First-principles data

PET-OMAD-S (machine-learned potential) predicts that Lu2Ga2P2SbAs in P2 has a formation energy of -0.49 eV per atom.
DFT-r2SCAN gives OsRuSb4 in P2/m a lowest optical phonon at the zone centre (negative if imaginary) of 96.64 cm⁻¹.
rVV10 gives HfSeH<sub>2</sub> in R-3m, rhombohedral a formation energy of -0.71 eV per atom.
MACE-MPA-0 (machine-learned potential) gives LaAgSSe in R-3m, rhombohedral (remark: doubtful: the cell is unstable against strain in DFT) a bulk modulus of 56 GPa.
GFN1-xTB (tight binding) gives ordered InP<sub>0.25</sub>As<sub>0.75</sub> in I-42m, tetragonal an elastic constant C44 of 21.23 GPa, a Poisson's ratio (Hill average) of 0.367, a Vickers hardness (empirical estimate) of 2.471 GPa, a longitudinal speed of sound in a polycrystal of 3.809 km/s, a transverse speed of sound in a polycrystal of 1.746 km/s and an elastic Debye temperature of 193.7 K.
DFT (LDA) gives N<sub>2</sub>Te<sub>3</sub>O in Cc, monoclinic a theoretical band gap of 0.00 eV.
DFT-PBEsol predicts that Ti5V in P-62m has a volume of 16.1 Å³ per atom.
DFT-r2SCAN predicts that NaAgIn<sub>2</sub>Se<sub>3</sub>Te in P1, triclinic has a volume of 30.7 Å³ per atom.
DFT-HSE06 gives Cs2RbKH4 in Cmmm a volume of 29.4 Å³ per atom.
PBEsol+DMFT gives ScIrRhGa in F-43m, cubic a largest lasting moment of a d shell in the paramagnet of 0.057 μB, a largest instantaneous moment of a d shell of 1.188 μB and a mass enhancement of the quasiparticles of 1.043.
DFT-r2SCAN gives Cs2AgAs in Cmcm (+4.5% biaxial strain in the (001) plane, other dimensions held) a theoretical smallest direct gap of 1.223 eV.
PBE0 predicts that MgIn<sub>2</sub>SiO<sub>6</sub> in R-3, rhombohedral has an elastic constant C44 of 85.13 GPa, a highest zone-centre vibration of the computed cell of 751.0 cm⁻¹, a Poisson's ratio (Hill average) of 0.242, a longitudinal speed of sound in a polycrystal of 6.927 km/s, a transverse speed of sound in a polycrystal of 4.040 km/s and an elastic Debye temperature of 615.5 K.
DFT (LDA) predicts that Ag<sub>4</sub>Hg in Immm, orthorhombic (remark: without LO-TO splitting) has a highest zone-center phonon of 176 cm⁻¹.
r²SCAN+rVV10 gives InSbGeTe<sub>4</sub> in R3m, rhombohedral (+2% biaxial strain parallel to (0001), zero out-of-plane strain) (remark: without LO-TO splitting) a highest zone-center phonon of 165 cm⁻¹.
rSCAN gives LiTiRhPb in F-43m, cubic a volume of 16.0 Å³ per atom.
r²SCAN+D3(BJ) gives Cu<sub>2</sub>SnCl<sub>6</sub> in R3, rhombohedral (under biaxial strain of -3% in the (0001) plane) an energy relative to the unstrained cell of 9.584 meV/atom and a mean in-plane stress, positive in tension of -2.419 GPa.
DFT-r2SCAN predicts that Zr<sub>6</sub>CuGa in Pm-3, cubic has an electron-phonon coupling constant λ of 0.881 and an electrons' mean free path at 300 K of 3.781 nm.
vdW-DF3-opt1 predicts that InGa3Al2Sb6 in C222 has a theoretical smallest direct gap of 0.176 eV.
DFT-PBEsol gives SrAu2Ga in R-3m a density of 9.887 g/cm³, a mean distance to the nearest neighbour of 2.808 Å, a lattice constant a of 4.495 Å, a lattice constant c of 15.87 Å and a mean distance from the Au site to its 6 nearest neighbours of 2.760 Å.
DFT-PBEsol gives VW<sub>2</sub> in C2/m, monoclinic a lowest optical phonon at the zone centre (negative if imaginary) of 150.5 cm⁻¹.
rVV10 gives LaPtI in P-3m1, trigonal a bulk modulus of 33 GPa.
HSE12 predicts that Mo<sub>2</sub>Co<sub>3</sub>Ag in P-6m2, hexagonal has a magnetic moment of 1.30 μB per atom.
DFT-PBEsol predicts that In3B2P2As3 in R3m has a formation energy of 0.20 eV per atom.
DFT-r2SCAN gives BaGeS<sub>2</sub> in Pm, monoclinic a lowest optical phonon at the zone centre (negative if imaginary) of 87.65 cm⁻¹.